First-principles data

Within r2SCAN, an O atom (neighbours Ga at 1.84 Å (which has 4 O), Zn at 1.94 Å (4 O), In at 2.14 Å (6 O); 3.08 Å from the defect) at an O vacancy (charge +2; the missing O was bonded to 1 Ga and 2 Zn; nearest metals Ga at 2.0 Å, Zn at 2.1 Å, Zn at 2.7 Å, Ga at 3.1 Å and Ga at 3.1 Å) in a-InGaZnO4 (cooling rate 3 K/ps) (remark: not checked against measurements; a learned potential made the glass; the structure isn't a minimum in HSE06; includes a lasting rearrangement of the glass; without the cell's charged background, about 0.2 eV higher per unit of positive charge; with the core hole its sign may differ) is found to have an O 1s XPS binding energy shift (initial-state approximation) referenced to the mean of all O sites in the defect-free film of -0.19 eV and an O 1s binding energy shift in the initial-state approximation, relative to the same atom without the defect of -0.47 eV.

An O atom (in a molecule with no bond to the surface; bonded to H and O; accepting an H bond from O, donating an H bond to O) of intact adsorbed H2O2 on α-cristobalite SiO2(101) with 4.9 single silanols per nm² (coverage 0.61 per nm²) was studied in HSE06 ΔSCF on r2SCAN+rVV10 geometries (remark: its lab check passed, but had no case like this; less sure, as electrons probably drifted into a level that the hole pulls down), where its O 1s BE (vs. E_vac of the adsorbate-free surface, one-point calibration to experiment) equals 540.41 eV and its O 1s relative binding energy (substrate line set to zero) equals 2.46 eV.